Simulation summary

4H-SiC, cadmium incorporated on the silicon sublattice, 4H polytype, charge -1, spin 1/2, on the hexagonal site of Si, about C1 symmetry, nucleus: C with 3 Si at 1.84 to 1.85 Å and 1 Cd at 2.22 Å, with the most spin
functional: HSE06
carbon-13 contact hyperfine coupling: 42.4 MHz
dipolar part of the ¹³C hyperfine interaction, (A∥ − A_iso)/2: 43.0 MHz
atomic spin population (Voronoi partitioning): 0.449 electrons
Ns↑ − Ns↓ in the atom's PAW sphere: 0.014 electrons
net p-electron spin within the atom's projector augmented-wave sphere: 0.243 electrons

C (space group Fd-3m), Al on C's site next to B on C's site, charge +1, spin 1/2, about Cs symmetry, nucleus: C with 4 C at 1.53 to 1.54 Å, 2.37 Å from the atom with the most spin, mean of 2 alike
functional: HSE06
remark: probably depends on the cell's size
carbon-13 contact hyperfine coupling: 10.6 MHz
dipolar part of the ¹³C hyperfine interaction, (A∥ − A_iso)/2: 5.12 MHz
atomic spin population (Voronoi partitioning): 0.034 electrons
Ns↑ − Ns↓ in the atom's PAW sphere: 0.002 electrons
net p-electron spin within the atom's projector augmented-wave sphere: 0.025 electrons